DFT results

| formula | symmetry | case | theory | remark | result |
|---|---|---|---|---|---|
| chalcopyrite CuBSe2 | I-42d | Se-on-B antisite defect (Se(B)) | HSE06 | - | charge-state transition level (-3/-2) referenced to the VBM 1.98 eV; charge-state transition level (-3/-2) under the CBM 0.41 eV |
| Cu2SiTe3 | Cc | interstitial Cu | HSE06 | further charges may be stable | charge-state transition level (-1/+1) referenced to the VBM 0.79 eV; charge-state transition level (-1/+1) under the CBM 0.08 eV |
| a-HfO2 | - | interstitial Ag (Ag(i)), averaged over sites | r2SCAN | the same calculation in HSE06 failed its lab check; a learned potential made the glass | charge-state transition level (+2/+3) referenced to the VBM 0.74 eV; charge-state transition level (+1/+3) referenced to the VBM 0.50 eV |
| AlGa2Sb3 | I-4m2 | Sb-on-Ga antisite defect (Sb(Ga)) | HSE06 | - | charge-state transition level (+1/+2) referenced to the VBM 0.43 eV; charge-state transition level (+1/+2) under the CBM 0.75 eV; charge-state transition level (0/+1) referenced to the VBM 0.86 eV; charge-state transition level (0/+1) under the CBM 0.32 eV |
| NbLaNaKO5 | P4/nmm | W substitutional on Nb (W(Nb)) | r²SCAN with HSE06 band edges | - | charge-state transition level (0/+1) referenced to the VBM 4.23 eV; charge-state transition level (0/+1) under the CBM 0.84 eV; charge-state transition level (-1/0) referenced to the VBM 4.96 eV; charge-state transition level (-1/0) under the CBM 0.11 eV |
| roterbärite (PdCuBiSe3) | - | Pd-on-Cu antisite defect (Pd(Cu)) | HSE06 | further charges may be stable | charge-state transition level (0/+1) referenced to the VBM 0.35 eV; charge-state transition level (0/+1) under the CBM 0.66 eV; charge-state transition level (-1/0) referenced to the VBM 0.49 eV; charge-state transition level (-1/0) under the CBM 0.51 eV |
| TaRhSr2O6 | I4/m | W substitutional on Ta (W(Ta)) | HSE06 | - | charge-state transition level (-1/0) referenced to the VBM 2.54 eV; charge-state transition level (-1/0) under the CBM 0.48 eV |
| AlGa2N3 | Imm2 | N self-interstitial (N(i)) | r²SCAN with HSE06 band edges | - | charge-state transition level (+1/+2) referenced to the VBM 0.47 eV |
| CaB4S7 | Pmn21 | interstitial B | r²SCAN with HSE06 band edges | further charges may be stable | charge-state transition level (-3/-1) referenced to the VBM 3.09 eV; charge-state transition level (-3/-1) under the CBM 0.69 eV |
| pyrochlore Hf2La2O7 | Fd-3m | Nb substitutional on Hf (Nb(Hf)) | r²SCAN with HSE06 band edges | - | charge-state transition level (0/+1) referenced to the VBM 4.33 eV; charge-state transition level (0/+1) under the CBM 1.65 eV; charge-state transition level (-1/0) referenced to the VBM 4.79 eV; charge-state transition level (-1/0) under the CBM 1.19 eV; charge-state transition level (-2/-1) referenced to the VBM 4.87 eV; charge-state transition level (-2/-1) under the CBM 1.11 eV |
| cubic BAs | - | interstitial H (H(i)) | HSE06 | - | charge-state transition level (0/+1) referenced to the VBM 0.68 eV; charge-state transition level (0/+1) under the CBM 1.15 eV; charge-state transition level (-1/0) referenced to the VBM 1.03 eV; charge-state transition level (-1/0) under the CBM 0.80 eV |
| PtGeSe | Pca21 | Pt monovacancy (V(Pt)) | HSE06 | further charges may be stable | charge-state transition level (0/+2) referenced to the VBM 0.46 eV; charge-state transition level (0/+2) under the CBM 0.39 eV |
| Ca2TiSnSi2O10 | P-1 | Sn vacancy | HSE06 | - | charge-state transition level (+3/+4) referenced to the VBM 0.50 eV |
| chalcopyrite BeGeP2 | - | Ge-on-P antisite defect (Ge(P)) | HSE06 | - | charge-state transition level (0/+1) referenced to the VBM 0.02 eV; charge-state transition level (0/+1) under the CBM 1.59 eV; charge-state transition level (-1/0) referenced to the VBM 0.57 eV; charge-state transition level (-1/0) under the CBM 1.04 eV |
| RhSbS3 | Pnma | Cl substitutional on S (Cl(S)), Wyckoff site 4c, atomic coordinates 0.17, 0.25, 0.49 | HSE06 | further charges may be stable | charge-state transition level (-1/+1) referenced to the VBM 1.14 eV; charge-state transition level (-1/+1) under the CBM 0.10 eV |
| anatase TiO2 | - | Br substitutional on O (Br(O)) | r²SCAN with HSE06 band edges | further charges may be stable | charge-state transition level (0/+1) referenced to the VBM 3.63 eV; charge-state transition level (0/+1) under the CBM 0.00 eV |
| Na3As | P63/mmc | C substitutional on As (C(As)) | HSE06 | - | charge-state transition level (+1/+2) referenced to the VBM 0.60 eV; charge-state transition level (+1/+2) under the CBM 0.14 eV; charge-state transition level (0/+1) referenced to the VBM 0.71 eV; charge-state transition level (0/+1) under the CBM 0.03 eV |
| orthorhombic Ta3N5 | - | P substitutional on Ta (P(Ta)), 8f site at (0, 0.13, 0.56) | r²SCAN with HSE06 band edges | - | charge-state transition level (+3/+4) referenced to the VBM 0.89 eV; charge-state transition level (+3/+4) under the CBM 1.35 eV |
| SnIn2ZnP4 | I-42m | In monovacancy (V(In)) | HSE06 | - | charge-state transition level (+1/+3) referenced to the VBM 0.05 eV; charge-state transition level (+1/+3) under the CBM 1.41 eV; charge-state transition level (0/+1) referenced to the VBM 1.16 eV; charge-state transition level (0/+1) under the CBM 0.29 eV |
| ordered PbZr0.75Ti0.25O3 | P1 | Ti-on-Zr antisite defect (Ti(Zr)), site 1a: 0.14 0.69 0.37 | HSE06 | - | charge-state transition level (-2/0) referenced to the VBM 3.58 eV; charge-state transition level (-2/0) under the CBM 0.39 eV |
| CuNdS2 | P21/c | Zr substitutional on Nd (Zr(Nd)) | DD-RSH-CAM | further charges may be stable; 4f levels left out | charge-state transition level (0/+1) referenced to the VBM 1.78 eV; charge-state transition level (0/+1) under the CBM 0.55 eV; charge-state transition level (-1/0) referenced to the VBM 2.25 eV; charge-state transition level (-1/0) under the CBM 0.08 eV |
| SbSiTe3 | R-3 | Br substitutional on Te (Br(Te)) | DD-RSH-CAM | further charges may be stable | charge-state transition level (-1/+1) referenced to the VBM 0.74 eV; charge-state transition level (-1/+1) under the CBM 0.15 eV |
| thoreaulite (Ta2SnO6) | - | Ta self-interstitial (Ta(i)) | r²SCAN with HSE06 band edges | - | charge-state transition level (+1/+3) referenced to the VBM 2.39 eV; charge-state transition level (+1/+3) under the CBM 0.65 eV; charge-state transition level (0/+1) referenced to the VBM 2.41 eV; charge-state transition level (0/+1) under the CBM 0.62 eV |
| ordered Mg0.125Zn0.875Se | F-43m | Ti substitutional on Mg (Ti(Mg)) | DD-RSH-CAM | further charges may be stable; this method failed its lab check on such levels | charge-state transition level (+1/+2) referenced to the VBM 0.38 eV; charge-state transition level (+1/+2) under the CBM 2.78 eV; charge-state transition level (0/+1) referenced to the VBM 1.72 eV; charge-state transition level (0/+1) under the CBM 1.45 eV |
| YLa3O6 | Ia-3 | Y-on-La antisite defect (Y(La)) | r²SCAN with HSE06 band edges | - | charge-state transition level (+1/+2) referenced to the VBM 0.34 eV; charge-state transition level (+1/+2) under the CBM 4.18 eV |
| Se2O5 | P21/c | O monovacancy (V(O)), Wyckoff position 4e at (0.21, 0.61, 0.88) | HSE06 | From another starting structure this defect rearranged the whole cell, so a lower form exists, its energies are upper limits, and its levels may be wrong | charge-state transition level (0/+2) referenced to the VBM 0.94 eV; charge-state transition level (0/+2) under the CBM 3.73 eV |
| ZnTiF6 | R-3 | O on F's site | r²SCAN with HSE06 band edges | - | charge-state transition level (+1/+2) referenced to the VBM 1.13 eV |
| hexagonal perovskite Ta4Ba5O15 | - | Ba self-interstitial (Ba(i)) | r²SCAN with HSE06 band edges | - | charge-state transition level (+1/+2) referenced to the VBM 4.49 eV; charge-state transition level (+1/+2) under the CBM 0.04 eV |
| wurtzite ZnO | P63mc | C on Zn's site | r²SCAN with HSE06 band edges | further charges may be stable | charge-state transition level (+1/+2) referenced to the VBM 2.40 eV; charge-state transition level (+1/+2) under the CBM 0.13 eV; charge-state transition level (0/+1) referenced to the VBM 2.49 eV |
| AlN | Fm-3m | Al self-interstitial (Al(i)) | r²SCAN with HSE06 band edges | further charges may be stable | charge-state transition level (+2/+3) referenced to the VBM 3.08 eV; charge-state transition level (+2/+3) under the CBM 2.98 eV; charge-state transition level (+1/+2) referenced to the VBM 4.08 eV; charge-state transition level (+1/+2) under the CBM 1.97 eV; charge-state transition level (-1/+1) referenced to the VBM 5.14 eV; charge-state transition level (-1/+1) under the CBM 0.92 eV |
| rhombohedral DyOF | - | Dy monovacancy (V(Dy)) | HSE06 | 4f levels left out | charge-state transition level (+1/+3) referenced to the VBM 0.78 eV |
| TbSF | P4/nmm | N substitutional on S (N(S)) | HSE06 | 4f levels left out | charge-state transition level (+1/+2) referenced to the VBM 0.59 eV; charge-state transition level (+1/+2) under the CBM 1.59 eV; charge-state transition level (-1/+1) referenced to the VBM 0.89 eV; charge-state transition level (-1/+1) under the CBM 1.29 eV |